Simulation summary

Crystal; Space group; System; Theory; Remark; Result
RbIBr; Cm, #8; -; r²SCAN; without LO-TO splitting; top zone-centre optical mode 188 1/cm
LuScTa2N4O2; Fmm2, #42; -; PBEsol; -; calculated E_g (direct) 1.137 eV
W2NbS5Te; P3m1, #156; -; HSE06+D3(BJ); -; volume 18.0 Å3/atom
Ta2Sn2S7Se; P3m1, #156; 1 GPa; r2SCAN+D3(BJ); -; DOS within ~0.4 eV of E_F 0.296 states/eV per atom